reaction Ru(CH3)Cp(CO)2* → RuCp(CO)2* + CH3* on Ru(0001) precovered with 10.1 H per nm², 1.59 nm² cell by harmonic transition-state theory on r²SCAN+rVV10//rev-vdW-DF2 (remark: the same calculation in rev-vdW-DF2 missed its lab check on clean surfaces' barriers; the search may have missed a lower arrangement of the layer; may be too fast, as any rise to the separated fragments isn't counted) → log10 k_fwd (s⁻¹) at 200 °C 8.4, log10 k_fwd (s⁻¹) at 300 °C 9.2, log10 k_fwd (s⁻¹) at 400 °C 9.8, base-10 logarithm of the reaction probability per incident gas molecule at 300 °C, if not blocked by the layer 0.0
gas-phase dissociative electron attachment e⁻ + TeMe(NHtBu) → TeMe⁻ + NHtBu by CCSD(T)//ωB97X-D3(BJ) (remark: not checked against measurements) → thermochemical reaction threshold ΔE(0 K) 0.40 eV